gaseous MoF2Cl4⁻, doublet, anion of: tetrachlorodifluoromolybdenum by ωB97X-D3(BJ) => Mo-F distance (center to ligand) 1.831 Å, Mo-Cl distance (center to ligand) 2.337 Å, smallest Cl-Mo-Cl angle 90 degrees, largest Cl-Mo-Cl angle 180 degrees, Cl-Mo-F angle 90 degrees, F-Mo-F angle 180 degrees
gas-phase dissociative electron attachment e⁻ + SiF3(hfac) → SiF3 + hfac⁻, hfac: hexafluoroacetylacetonato by r²SCAN-D4//ωB97X-D3(BJ) (remark: not checked against measurements) => thermochemical threshold energy at 0 K 0.41 eV